LDA predicts that a freestanding sheet of In2 S1 Se1 (two layers, turned 180°, Se over a hollow) (remark: doubtful) has an electron affinity of 5.2 eV.
LDA predicts that a freestanding sheet of S2 W1 (two layers, turned 180°, S over a hollow) has an electron affinity of 4.1 eV.
r²SCAN+rVV10 gives a freestanding sheet of Mo1 Se2 an electron affinity of 3.9 eV.
PBE+D3(BJ) gives a freestanding sheet of Bi1 Sb1 Te3 (two layers, parallel, Te over a deeper Te) (remark: doubtful) an electron affinity of 4.4 eV.